formula; space group; functional; remark; formation enthalpy [eV atom⁻¹]
ordered TiTe2.5S0.5; Pm, monoclinic; DFT (LDA); doubtful: it includes the strain energy of another functional's geometry; -0.61